First-principles data

HSE06 run on Al-doped, O-deficient Pca2_1 ZrO2 with Al on 6.25% of cation sites and O vacancies on 1.56% (charge-compensating) plus 1.56% (uncompensated) of the O sites, relaxed lattice parameters and positions (zero stress), one Zr30Al2O62 SQS, no configurational averaging (remark: not checked against measurements; uncertain, as one strain is very soft) finished: polycrystalline bulk modulus in the Hill approximation = 192 GPa, Hill-averaged shear modulus = 88 GPa
HSE06-D3(BJ)//r2SCAN+rVV10 run on fluorinated (010)-oriented beta-phase Ga2O3, fluorine areal density 11.6×10¹⁴ cm⁻², reaction Ga* + F* + Sn(acac)2(g) → Ga(acac)* + SnF(acac)(g) at a top Ga atom (originally bonded to 3 F and 2 O), A = 1.37 nm² per surface cell (remark: not checked against measurements; the surface is metastable, as it has a lower form) finished: reaction energy of the ligand's uptake = -1.31 eV
r2SCAN+rVV10//rev-vdW-DF2 run on the reaction cyclo[CH(SiI)CHCHCHCH]* → (Cp)* + SiI* on Si-terminated MnP-type RhSi(011) (axes b < a < c) (remark: the same calculation in rev-vdW-DF2 missed its lab check; further bonds break past the saddle) finished: activation barrier relative to the adsorbed reactant = 0.76 eV
PW6B95-D3(BJ)//ωB97X-D3(BJ) (ωB97X-V for some structures) run on gas-phase reaction MoOCl4 + SiF(OH)(OSiH3)2 → Mo(OSiF(OSiH3)2)(OH)Cl4, second reactant: a molecular model of a silanol beside a fluoride; surface modeled: silica (remark: not checked against measurements) finished: enthalpy of the singlet transition state relative to the separated reactants at 298 K = 81.7 kJ/mol
rev-vdW-DF2 run on BCl3 on clean Rh(111), undissociated, 1.01 molecules/nm² (remark: the same calculation in r2SCAN+rVV10 missed its lab check; at best metastable, as a reacted form is lower in r2SCAN+rVV10) finished: energy of adsorption, negative when adsorption is favorable = -1.42 eV
PBEsol run on fcc Ir Σ99 STGB (tilt axis [1-10], boundary plane (771)) (remark: not checked against measurements; the cut leaves faces that lie above the crystal's plain ones) finished: work of separation into two free surfaces = 5.56 J/m^2
r2SCAN-D4//ωB97X-D3(BJ) run on the gas-phase dissociative electron attachment e⁻ + SiBr(OMe) → SiBr⁻ + OCH3 (remark: not checked against measurements) finished: E_th (thermochemical, 0 K) = 3.02 eV
RPBE + transition-state theory with r2SCAN vibrations run on AlRu (space group Pm-3m), Al self-interstitial (Al_i) (remark: the same calculation in r2SCAN missed its lab check on diffusion in compounds; its lowest form is Al on Ru's site plus Ru interstitial; a lower path may exist; uses lower magnetic states in which it wasn't relaxed) finished: log10 D_d (D_d in cm²/s, diffusivity of the defect itself, T = 300 °C) = -5.4
rev-vdW-DF2 run on upward diffusion of subsurface carbon at the Al/Rh-terminated (110) facet of RhAl, absorbed C (up to 2.15 Å deep) to adsorbed, each in its lowest-energy site, 1.3 atoms/nm² (remark: not checked against measurements; a lower route may have been missed) finished: energy barrier for the entire pathway, neglecting zero-point vibrational energy = 0.26 eV, zero-point energy correction to the barrier = -0.02 eV, rate prefactor ν at 300 °C = 7.5e+12 s⁻¹
r2SCAN run on amorphous 4:1:1 indium-gallium-zinc oxide, In atom (neighbours O at 2.07, 2.13, 2.15, 2.16, 2.24 and 2.37 Å; nearest metal Zn at 2.94 Å; 2.81 Å from the defect) at interstitial H (charge +1; as a hydroxyl; nearest metals In at 2.5 Å, In at 2.6 Å, In at 2.8 Å, Ga at 3.1 Å and In at 3.1 Å) (remark: not checked against measurements; a learned potential made the glass; without the cell's charged background, about 0.2 eV higher per unit of positive charge; with the core hole its sign may differ) finished: initial-state In 1s core-level shift (CLS) from the mean In binding energy in the defect-free film = 0.17 eV, In 1s binding energy shift in the initial-state approximation, relative to the same atom without the defect = 0.46 eV
r2SCAN+rVV10 run on Cl-terminated Si(001)-2×1 (except at the reaction site), reaction CH3* + H* → CH4(g) (recombinative desorption) at the two atoms of one dimer (Si-CH3 and Si-H), lateral cell size 2.36 nm² (remark: its k-points omit Γ, so the gap may be too wide; the reference surface relaxed to a lower form) finished: E_LUMO of the reacted slab vs. vacuum (any gas-phase product removed) = -4.90 eV
rev-vdW-DF2//r2SCAN+rVV10 run on clean (11-20)-oriented AlN surface, reaction GaH(g) → GaH* (adsorption of a growth species), lateral cell size 1.07 nm² (remark: not checked against measurements) finished: adsorption energy (negative if bound) = -2.52 eV